{"compound": "Cl at the Σ9 (114)[1-10] symmetric tilt grain boundary in bcc W", "system": "most stable interstitial site, one solute atom per 0.85 nm²", "method": "DFT-r2SCAN", "remark": "this method missed its lab check", "solute segregation energy, referenced to a substitutional site in bulk W (negative values favour segregation) [eV]": -3.21}
{"compound": "bare iridium (111) substrate", "system": "band of the Ir-C stretch of CH2 bonded to C and Ir (one mode per cell) at the reacting site after the step ZnEt2 → ZnEt* + Et*, 1.0 nm² surface cell", "method": "DFT-PBEsol", "remark": "not checked against measurements; the product may have lower forms", "infrared band strength per cell for out-of-plane polarisation [km/mol]": 0.1}
{"compound": "aluminium", "space_group": "Fm-3m", "system": "germanium replacing aluminum at the 60-degree (1/2)⟨110⟩ dislocation, Burgers vector b = 1/2⟨110⟩, ξ = ⟨110⟩, glide on (111), linear defect density of 1 per 8.5 Å", "method": "RPBE on PBEsol geometries", "remark": "the same calculation in r2SCAN missed its lab check", "defect–dislocation binding energy, positive for attraction [eV]": 0.15}
{"compound": "the reaction SiCl4* → SiCl3* + Cl* on Si-terminated CoSi2(111) precovered with 9.0 Cl per nm²", "system": "1.12 nm² cell", "method": "harmonic transition-state theory on rev-vdW-DF2", "remark": "this method missed its lab check on clean surfaces' barriers; the surface itself rearranges; the barrier may be too high, as the path starts above the reactants' lowest state; the saddle has no imaginary mode on a rigid slab; the layer rearranges into a higher form than its reference, and a lower one may exist; may include a further rebuilding of the surface; the saddle is mainly another motion than the bond's breaking; may be too fast, as any rise to the separated fragments isn't counted", "log10 of the forward rate coefficient in s⁻¹ at 200 °C": -22.5, "log10 of the forward rate coefficient in s⁻¹ at 300 °C": -16.5, "log10 of the forward rate coefficient in s⁻¹ at 400 °C": -12.3}
{"compound": "bond scission of adsorbed Al(CH2CHCH2)(CH3) that gives Al(CH3)* and CH2CHCH2* on the Al-terminated (100) surface of NiAl", "method": "harmonic transition-state theory on RPBE//rev-vdW-DF2", "log10 of the forward rate coefficient in s⁻¹ at 200 °C": 11.2, "log10 of the forward rate coefficient in s⁻¹ at 300 °C": 11.4, "log10 of the forward rate coefficient in s⁻¹ at 400 °C": 11.5, "log10 of the reverse rate constant in s⁻¹ at 300 °C, per site at unit coverages": 0.6}
{"compound": "pristine Ru(0001) after an uptake of 4.0 O atoms nm⁻²", "system": "recoil ejection of Ru from the surface, outward normal kick, Ru site with 9 Ru-Ru and 1 Ru-O bonds to the surface, 1.13 Å down from the uppermost atom, 0.76 nm² surface cell at 0 K", "method": "DFT-r2SCAN", "average Ru-Ru bond length to the surface before the kick [Å]": 2.67, "initial length of the Ru–O bond to the surface [Å]": 2.00, "Bader charge on the kicked Ru atom before the kick [e]": 0.23, "mean Bader charge on the bonded O neighbors before the kick [e]": -0.87, "mean Bader charge on the bonded Ru neighbors before the kick [e]": 0.11}
{"compound": "N substituting for O at the 180° domain wall on (010) in ferroelectric orthorhombic (Pca2_1) HfO2", "system": "with the tetragonal pattern kept and the polar layers in register, at -2% biaxial strain across the polar axis, charge -1, defect at (0.25, 0.75, 0.25) of the non-polar parent's cell, 3-fold O site, one defect per 52 Å² of wall, wall moving with oxygen staying in its cation tetrahedron", "method": "r2SCAN on r2SCAN+rVV10 geometries", "remark": "not checked against measurements", "activation energy for motion of an equal area of pristine domain wall [eV]": 0.190}
{"compound": "A-lanthanum(III) oxide", "system": "complex formed by a Hf atom occupying a La lattice site and a F atom occupying an O lattice site, charge -1, spin 1/2, on the O site with 6 La at a mean 2.73 Å, about C1 symmetry, nucleus: La with 7 O at 2.32 to 2.73 Å, 3.85 Å from the atom with the most spin", "method": "PBEsol on HSE06 geometries", "remark": "the cell is far too small for this state; the isotropic part lacks core polarization", "A_iso(¹³⁹La) [MHz]": 26.9, "lanthanum-139 axial hyperfine parameter b (with A∥ = a + 2b) [MHz]": -0.42}
{"compound": "a-GaZnO (Ga:Zn = 1:2)", "system": "O atom (neighbours Ga at 1.83 Å (which has 4 O), Zn at 1.88 Å (4 O), Zn at 1.92 Å (4 O); 3.75 Å from the defect) at an O vacancy (charge +2; the missing O was bonded to 1 Ga and 2 Zn; nearest metals Zn at 2.4 Å, Ga at 2.4 Å, Zn at 3.0 Å, Zn at 3.2 Å and Zn at 3.5 Å), convolved with a 1 eV broadening function, energies calibrated on the observed peak of ZnO", "method": "r2SCAN with a full core hole", "remark": "not checked against measurements; a learned potential made the glass", "O K-edge XANES peak height (absolute cross section, peak 1 of 3) [Mb]": 1.16, "maximum cross-section σ_max of O K-edge absorption peak 2 of 3 [Mb]": 0.71, "O K-edge XANES peak cross-section (peak 3 of 3) [Mb]": 0.43}
{"compound": "amorphous In-Ga-Zn-O (In:Ga:Zn = 3:2:1)", "system": "nearest metal to an H on metal at an O vacancy holding two H (charge 0)", "method": "LAK on r2SCAN geometries", "remark": "such values missed their lab check; a learned potential made the glass; some sites include a lasting rearrangement of the glass", "average absolute value of e²qQ/h (C_Q) for ⁷¹Ga at 9 such sites occupied by gallium [MHz]": 16.5, "min abs(C_Q) of ⁷¹Ga for 9 sites with Ga as that atom [MHz]": 4.7, "largest absolute ⁷¹Ga NQCC (C_Q) across 9 sites where that atom is Ga [MHz]": 38.0, "standard deviation (1σ) of the magnitude of the ⁷¹Ga quadrupolar coupling constant C_Q over 9 sites where that atom is Ga [MHz]": 10.7}
{"compound": "gaseous Y(vinyl)3", "system": "name: trivinylyttrium", "method": "binary-encounter-Bethe (BEB) theory on Hartree-Fock orbitals with an ωB97M-V threshold", "remark": "not checked against measurements", "total electron-impact ionization cross section Q_ion(10 eV) [Å²]": 0.222, "total electron-impact ionization cross section Q_ion(12 eV) [Å²]": 1.76, "total electron-impact ionization cross section Q_ion(15 eV) [Å²]": 4.21, "total electron-impact ionization cross section Q_ion(20 eV) [Å²]": 8.28, "total electron-impact ionization cross section Q_ion(30 eV) [Å²]": 13.9, "total electron-impact ionization cross section Q_ion(50 eV) [Å²]": 18.4}
{"compound": "hafnium zirconate", "space_group": "Pc", "system": "complex formed by H in an interstitial position and a Mg atom occupying a Hf lattice site, N↑ − N↓ equivalent to 1 μB at q = -2 and 0 μB at q = -3", "method": "DD-r2SCAN", "remark": "one charge is never the lowest (negative U); a lower electronic state was found; the pair isn't bound at some charges; the host also self-traps holes; such values missed their lab check", "vertical emission energy for radiative capture of a hole by the defect in charge state -3 [eV]": 1.24}
{"compound": "amorphous In-Ga-Zn-O (In:Ga:Zn = 4:1:1)", "system": "O atom (bonded to 4 In; 2.95 Å from the defect) at an O vacancy (charge 0; the missing O was bonded to 3 In; nearest metals In at 1.7 Å, In at 2.1 Å, In at 2.5 Å, In at 3.1 Å and In at 3.1 Å)", "method": "HSE06 on r2SCAN geometries", "remark": "such values missed their lab check; a learned potential made the glass; it may ionize in a larger cell; the sign means little, as η is near 1", "electric quadrupole coupling constant C_Q of the O-17 nucleus [MHz]": -2.22}
{"compound": "bare silicon (001) surface with a 2×1 reconstruction", "system": "band of the rock of BH2 bonded to C and Si (mixed with the antisymmetric Si-C stretch of C bonded to B and three Si; one mode per cell) at the reacting site after the step BH3(g) → BH2* + H* (at the two atoms of one dimer (bare Si and bare C)), 2.4 nm² surface cell", "method": "rev-vdW-DF2", "remark": "the product may have lower forms", "harmonic frequency [cm⁻¹]": 870}
{"compound": "O-vacancy–2H complex near the interface of an orthorhombic HfO2(100) layer on amorphous SiO2", "system": "in o-HfO2, 0.3 Å away from interface 1", "method": "HISS", "remark": "one site in one model; includes a wider rearrangement of the stack; the passivant doesn't stay bonded at the defect; its depth differs with its charge; not checked against measurements", "binding energy (positive if bound) relative to 2 free H atoms (Fermi level at the VBM of orthorhombic HfO2) [eV]": 12.15, "binding energy (positive if bound) relative to 2 free H atoms (Fermi level at mid-gap of orthorhombic HfO2) [eV]": 5.24}
{"compound": "V_O–S complex near the a-SiO2/a-InGaZnO4 interface, model 2", "system": "within non-crystalline InGaZnO4, 1.3 Å from interface no. 2", "method": "HISS", "remark": "one site in one model; shallow levels aren't counted; the passivant doesn't stay bonded at the defect; includes a wider rearrangement of the stack; a more oxidized form may be more stable; its depth differs with its charge", "stable charge state at the VBM of amorphous InGaZnO4 [e]": 6}
{"compound": "Al(N(CH3)2)3* → Al(N(CH3)2)2* + N(CH3)2* step on RuAl(100), Al-terminated, with a preadsorbed O layer of 16.1 atoms nm⁻²", "system": "supercell area of 1.61 nm²", "method": "optB88-vdW//rev-vdW-DF2", "remark": "the same calculation in rev-vdW-DF2 missed its lab check on clean surfaces' barriers; the surface itself rearranges; counts from the reactant's rearranged layer; the top may be too high, as its layer is in a higher form than the reactant's; may include a further rebuilding of the surface; any barrier to entering the layer is left out; only an estimate, as no saddle converged", "TS energy vs. gas-phase reactant [eV]": -1.88}
{"compound": "ScAl7N8", "space_group": "Cm", "system": "Si in an interstitial position, alloy with ordered site occupancies", "method": "DFT-HSE06", "remark": "a lower state may be missing; this method missed its lab check", "lowest value of q among the stable charge states [e]": -2}
{"compound": "amorphous In-Ga-Zn-O (In:Ga:Zn = 5:1:3)", "system": "O atom (bonded to 2 In and 2 Zn; 3.41 Å from the defect) at an O vacancy holding one H (charge -1; as H on metal; the missing O was bonded to 2 In and 2 Zn; nearest metals In at 1.6 Å, In at 2.0 Å, Zn at 2.1 Å, Zn at 3.2 Å and Zn at 3.5 Å)", "method": "LAK on r2SCAN geometries", "remark": "such values missed their lab check; a learned potential made the glass; metals trap two of the electrons, and in HSE06 such forms are almost never as stable as charge +1", "electric quadrupole coupling constant C_Q of the O-17 nucleus [MHz]": 2.60}
{"compound": "NbP", "space_group": "I41md", "system": "free-standing 0.67 nm thick (100) film, 4 atomic layers, with 2.6 N atoms/nm² adsorbed in an ordered layer on the top face, 300 K, current along [010]", "method": "PBEsol on rescaled r2SCAN geometries", "remark": "not checked against measurements; functionals differ widely on its moments", "Sharvin conductance per unit width [G₀/nm]": 4.05, "area-normalized ballistic conductance [×10¹⁵ S/m²]": 0.472, "ballistic conductance per area normalized to the bulk value": 7.33, "conductivity ratio σ/σ_bulk assuming equal, constant relaxation times": 3.14, "ballistic conductance ratio G/G_clean (same crystallographic direction)": 0.973}
{"compound": "reaction Pt(CH3)3(Cp)* + H* → Pt(CH3)2(Cp)* + CH4* on Si-terminated PtSi(011) (axes b < a < c) precovered with 2.5 H per nm²", "system": "supercell area of 1.58 nm²", "method": "harmonic transition-state theory on rev-vdW-DF2", "remark": "this method missed its lab check on clean surfaces' barriers; may be too fast, as any rise to the separated fragments isn't counted", "200 °C forward rate constant per site at unit coverages, log10(k/s⁻¹)": 2.3, "300 °C forward rate constant per site at unit coverages, log10(k/s⁻¹)": 4.0, "400 °C forward rate constant per site at unit coverages, log10(k/s⁻¹)": 5.3}
{"compound": "wurtzite gallium mononitride", "system": "complex formed by a P atom occupying a N lattice site and a F atom occupying a N lattice site, charge state +2, Cs symmetry", "method": "PBEsol at r2SCAN's lattice", "mean bond length d_P–Ga from the defect P to its 4 nearest Ga atoms (72-atom host supercell, 1×1×1 k-mesh) [Å]": 2.206, "mean bond length d_F–Ga from the defect F to its 4 nearest Ga atoms (72-atom host supercell, 1×1×1 k-mesh) [Å]": 2.201}
{"compound": "extra hydrogen atom in an interstitial position near the SiO2/SiC(11-20) boundary (4H polytype)", "system": "1.5 Å into the 4H-SiC from interface 1, bonded to 1 C + 1 Si at charge +1, bonded to 2 Si at charge -1, Fermi level at the VBM of 4H-SiC, against H2 molecules", "method": "DFT-HSE06", "remark": "one site in one model; not checked against measurements", "E_form(q = +1) [eV]": 0.11, "E_form(q = 0) [eV]": 2.22, "E_form(q = -1) [eV]": 4.03}
{"compound": "α-cristobalite SiO2(101) surface with 4.9 single silanol groups/nm²", "system": "reaction O-H* + Al(OiPr)3 → O-Al(OiPr)2* + iPrOH (first ligand exchange), cell area 1.63 nm²", "method": "HSE06-D3(BJ)//r2SCAN+rVV10 with a ωB97M-V cluster correction", "remark": "r2SCAN+rVV10 missed its lab check on barriers", "transition-state energy above the adsorbed reactants [eV]": 0.35, "ΔE_TS (vs. separated reactants) [eV]": -1.81, "E_a,rev (from adsorbed products) [eV]": 0.87, "maximum rise in energy from any state to a later one on the full reaction and desorption profile [eV]": 0.92}